barium bismuth indium selenide Ba₂BiInSe₅ (Cmc2₁), Bi_Ba, 4a site at (0, 0.11, 0)
functional: r2SCAN+rVV10 with HSE06 band edges
remark: further charges may be stable
transition level above valence band (+1/0): 1.77 eV
transition level below conduction band (+1/0): 0.01 eV